Relaxed structures from a DFT study of W(CO)6 adsorbed on bare Cu(100)

They can include metastable forms and reference structures, such as a clean host or a free molecule. Learned potentials proposed many of the starting structures, and made any amorphous part.

A slab (C6Cu64O6W), relaxed in rev-vdW-DF2 with the first 32 atoms held:
77
Lattice="10.204 0 0 0 10.204 0 0 0 26.3458" pbc="T T F"
Cu 1.276 1.276 5.066
Cu 3.826 1.276 5.066
Cu 6.378 1.276 5.066
Cu 8.928 1.276 5.066
Cu 1.276 3.826 5.066
Cu 3.826 3.826 5.066
Cu 6.378 3.826 5.066
Cu 8.928 3.826 5.066
Cu 1.276 6.378 5.066
Cu 3.826 6.378 5.066
Cu 6.378 6.378 5.066
Cu 8.928 6.378 5.066
Cu 1.276 8.928 5.066
Cu 3.826 8.928 5.066
Cu 6.378 8.928 5.066
Cu 8.928 8.928 5.066
Cu 0 0 6.87
Cu 2.551 0 6.87
Cu 5.102 0 6.87
Cu 7.653 0 6.87
Cu 0 2.551 6.87
Cu 2.551 2.551 6.87
Cu 5.102 2.551 6.87
Cu 7.653 2.551 6.87
Cu 0 5.102 6.87
Cu 2.551 5.102 6.87
Cu 5.102 5.102 6.87
Cu 7.653 5.102 6.87
Cu 0 7.653 6.87
Cu 2.551 7.653 6.87
Cu 5.102 7.653 6.87
Cu 7.653 7.653 6.87
Cu 6.378 1.276 8.577
Cu 1.276 1.276 8.672
Cu 3.82 1.275 8.669
Cu 8.935 1.276 8.669
Cu 1.276 3.815 8.665
Cu 3.853 3.834 8.707
Cu 6.378 3.845 8.698
Cu 8.903 3.835 8.707
Cu 1.276 6.378 8.658
Cu 3.848 6.377 8.693
Cu 6.378 6.378 8.729
Cu 8.907 6.378 8.693
Cu 1.275 8.94 8.665
Cu 3.851 8.92 8.707
Cu 6.377 8.911 8.698
Cu 8.903 8.921 8.707
Cu -0.001 0.002 10.425
Cu 2.553 0.002 10.425
Cu 2.552 2.549 10.424
Cu 10.203 2.549 10.424
Cu 0.029 5.106 10.41
Cu 2.526 5.106 10.411
Cu 0.025 7.65 10.411
Cu 2.523 7.649 10.41
Cu 5.114 0.033 10.453
Cu 7.642 0.036 10.452
Cu 5.114 2.515 10.452
Cu 7.641 2.518 10.453
Cu 5.084 5.08 10.544
Cu 7.677 5.084 10.545
Cu 5.08 7.672 10.543
Cu 7.671 7.676 10.542
C 6.377 1.277 11.635
W 6.378 6.378 12.584
O 6.377 1.275 12.827
C 4.957 4.904 12.835
C 7.848 4.952 12.833
C 4.911 7.803 12.843
C 7.796 7.853 12.842
O 4.207 4.12 13.256
O 8.626 4.196 13.255
O 4.134 8.562 13.264
O 8.543 8.64 13.262
C 6.38 6.367 14.584
O 6.382 6.359 15.735

A slab (C6Cu64O6W), relaxed in vdW-DF2 with the first 32 atoms held:
77
Lattice="10.6168 0 0 0 10.6168 0 0 0 27.4118" pbc="T T F"
Cu 1.327 1.327 5.271
Cu 3.981 1.327 5.271
Cu 6.636 1.327 5.271
Cu 9.289 1.327 5.271
Cu 1.327 3.981 5.271
Cu 3.981 3.981 5.271
Cu 6.636 3.981 5.271
Cu 9.289 3.981 5.271
Cu 1.327 6.636 5.271
Cu 3.981 6.636 5.271
Cu 6.636 6.636 5.271
Cu 9.289 6.636 5.271
Cu 1.327 9.289 5.271
Cu 3.981 9.289 5.271
Cu 6.636 9.289 5.271
Cu 9.289 9.289 5.271
Cu 0 0 7.148
Cu 2.655 0 7.148
Cu 5.308 0 7.148
Cu 7.963 0 7.148
Cu 0 2.655 7.148
Cu 2.655 2.655 7.148
Cu 5.308 2.655 7.148
Cu 7.963 2.655 7.148
Cu 0 5.308 7.148
Cu 2.655 5.308 7.148
Cu 5.308 5.308 7.148
Cu 7.963 5.308 7.148
Cu 0 7.963 7.148
Cu 2.655 7.963 7.148
Cu 5.308 7.963 7.148
Cu 7.963 7.963 7.148
Cu 1.326 1.33 9.017
Cu 3.967 1.33 9
Cu 6.657 1.298 9.027
Cu 9.287 1.299 9.034
Cu 1.329 3.973 9.006
Cu 3.995 4.013 9.045
Cu 6.622 4.009 9.028
Cu 9.272 4.01 9.031
Cu 1.329 6.635 9.002
Cu 4.004 6.634 9.046
Cu 6.632 6.642 9.039
Cu 9.268 6.643 9.041
Cu 1.33 9.297 9.002
Cu 4.017 9.254 9.046
Cu 6.662 9.285 9.094
Cu 9.239 9.287 9.1
Cu 0.052 0 10.833
Cu 5.259 0.026 10.809
Cu 2.656 2.65 10.832
Cu 5.304 2.64 10.799
Cu 0.003 2.66 10.82
Cu 7.964 2.677 10.775
Cu 0.006 5.31 10.819
Cu 2.615 5.31 10.815
Cu 0.037 7.964 10.811
Cu 2.648 7.963 10.824
Cu 2.656 10.612 10.834
Cu 7.942 5.3 10.943
Cu 7.973 0.02 11.007
Cu 5.305 5.317 10.952
Cu 5.332 7.942 10.965
Cu 7.96 7.888 10.969
C 7.929 0.296 12.904
W 6.633 6.539 13.313
C 7.747 4.779 13.516
C 4.886 5.395 13.511
C 8.413 7.61 13.541
C 5.503 8.292 13.52
O 8.317 3.814 13.821
O 3.948 4.789 13.831
O 4.926 9.247 13.849
O 9.398 8.137 13.863
O 7.884 0.49 14.03
C 6.614 6.542 15.346
O 6.603 6.545 16.501
